crystal  symmetry  method  density of states within about 0.2 eV of the Fermi level [states/eV per atom]  mean Fermi velocity [10⁵ m/s]  shear modulus (Hill average) [GPa]  Young's modulus (Hill average) [GPa]  elastic constant C11 [GPa]  elastic constant C12 [GPa]
cubic TiTaMoCo  F-43m  HSE06  0.302  3.233  109.7  281.4  423.0  112.7